Computed values

Al3P2Sb (space group P3m1, no. 156), ε_[11-20] = -0.8%, uniaxial
functional: TPSS
volume: 23 Å³/atom

LuHfN (space group P-6m2, no. 187)
functional: r2SCAN meta-GGA
volume: 17 Å³/atom

CaSn2Br6 (space group R-3m, no. 166)
functional: r2SCAN+rVV10
volume: 33 Å³/atom

Al3P2As (space group I-4m2), +1% biaxial strain in the (001) plane
functional: DFT-LDA
volume: 21 Å³/atom

Ta4Rh3Au5 (space group Cm, no. 8)
functional: r2SCAN+D3(BJ)-ATM
volume: 16 Å³/atom

CaZnGa2Al (space group I-4m2, no. 119)
functional: r2SCAN meta-GGA
volume: 19 Å³/atom

YZnGa (space group P63mc, no. 186), P = 12 GPa
functional: r2SCAN meta-GGA
volume: 18 Å³/atom

La3Bi2Se (space group Immm, no. 71)
functional: GGA-PBEsol
volume: 33 Å³/atom

Nb8Au (space group I4/mmm, no. 139)
functional: GGA-PBEsol
volume: 17 Å³/atom

SnSi6C (space group P3m1, no. 156), P = 10 GPa
functional: GGA-PBEsol
volume: 17 Å³/atom

SrAlF6 (space group Fm-3m, no. 225)
functional: DFT-LDA
volume: 18 Å³/atom

MgRh5 (space group R32, no. 155), P = 3 GPa
functional: r2SCAN+D3(BJ)
volume: 14 Å³/atom